Computed values

[r2SCAN-D4/SMD//B3LYP-D4] the aqueous cleavage of the Si-N bond of Si(NH2)(OH)2-NH2 (a cluster model of silicon nitride) by HF2⁻ with NH4⁺, 3 further explicit waters, etchant at 1 mol/L, its parts already together, associative path (remark: this method missed its lab check; ωB97M-V's Si-N barriers are far below those from measured etch rates): Gibbs energy barrier at 25 °C (largest rise from the reactants or any minimum reached first) = 22.4 kJ/mol, log10 of the Eyring rate per bond in s⁻¹ (25 °C, 1 mol/L of preassociated etchant) = 8.9
[ωB97M-V/C-PCM//B3LYP-D4] the aqueous cleavage of the Si-N bond of Si(NHSiH3)2(OH)-NHSiH3 (a cluster model of silicon nitride) by F⁻ with NH4⁺, 3 further explicit waters, etchant at 1 mol/L, its parts already together, an alternative to the lowest path found, associative path (remark: this method missed its lab check; ωB97M-V's Si-N barriers are far below those from measured etch rates): Gibbs energy barrier at 25 °C (largest rise from the reactants or any minimum reached first) = 51.1 kJ/mol
[DLPNO-CCSD(T)/CBS//B3LYP-D4 plus ωB97M-V/SMD solvation] the aqueous cleavage of the Si-N bond of SiF3-NHSiH3 (a cluster model of silicon nitride) by HF2⁻, 2 further explicit waters, etchant at 1 mol/L, an alternative to the lowest path found, associative path (remark: this method missed its lab check; ωB97M-V's Si-N barriers are far below those from measured etch rates): Gibbs energy barrier at 25 °C (largest rise from the reactants or any minimum reached first) = 30.7 kJ/mol
[ωB97M-V/SMD//B3LYP-D4] NH3-aided B-O hydrolysis step in the aqueous etching of borosilicate glass (cluster model B(OH)F-OSi(OH)3), 3 extra explicit H2O, [etchant] = 1 M, associative pathway (remark: this method missed its lab check): Gibbs energy barrier at 25 °C (largest rise from the reactants or any minimum reached first) = 54.1 kJ/mol, log10 of the Eyring rate per bond in s⁻¹ (25 °C, 1 mol/L of etchant) = 3.3, log10 of the second-order Eyring rate constant per bond in L mol⁻¹ s⁻¹ (25 °C, dilute limit) = 8.6
[ωB97M-V/C-PCM//B3LYP-D4] OH⁻-induced splitting of the Si–N bond of the water-solvated silicon nitride cluster Si(NH2)3-NH2, 4 extra explicit H2O, [etchant] = 1 M, associative pathway (remark: this method missed its lab check; ωB97M-V's Si-N barriers are far below those from measured etch rates): Gibbs energy barrier at 25 °C (largest rise from the reactants or any minimum reached first) = 70.7 kJ/mol, log10 of the Eyring rate per bond in s⁻¹ (25 °C, 1 mol/L of etchant) = 0.4
[r2SCAN-D4/SMD//B3LYP-D4] the aqueous cleavage of the Si-O bond of Si(OH)2-O in the ring Si(OH)2O(SiH2O)4 (a cluster model of SiO2) by two HF, 3 further explicit waters, etchant at 1 mol/L, its parts already together, associative path (remark: this method missed its lab check): Gibbs energy barrier at 25 °C (largest rise from the reactants or any minimum reached first) = 44.2 kJ/mol, log10 of the Eyring rate per bond in s⁻¹ (25 °C, 1 mol/L of preassociated etchant) = 5.1
[PBE0-D3(BJ)/SMD//B3LYP-D4] the aqueous cleavage of the W-N bond of WO2(OH)-NHWO2OH (a cluster model of the oxidised surface of a nitride of W) by H2O2 (keeping its O-O bond), 3 further explicit waters, etchant at 1 mol/L, a path on which the metal first binds the new group (remark: this method missed its lab check; the metal has fewer neighbors than in many solids, so may react far more easily than its film; the metal may hold too few waters; ωB97M-V's barriers on metals are below measured ones; forms with a further bridge, which can be much lower, were left out): Gibbs energy barrier at 25 °C (largest rise from the reactants or any minimum reached first, even off the path) = 25.7 kJ/mol, log10 of the Eyring rate per bond in s⁻¹ (25 °C, 1 mol/L of etchant) = 8.3
[r2SCAN-D4/SMD//B3LYP-D4] oxidation of Ge(SiH3)2(OH)-GeH3 (a cluster analogue of SiGe) at its Ge-Ge linkage by H2O2 in aqueous media, 3 additional explicit water molecules, 1 M etchant, stepwise oxidation, alternative to the lowest pathway found (remark: this method missed its lab check; ωB97M-V's barriers for Ge and SiGe are far above those from measured etch rates): Gibbs energy barrier at 25 °C (largest rise from the reactants or any minimum reached first) = 115.8 kJ/mol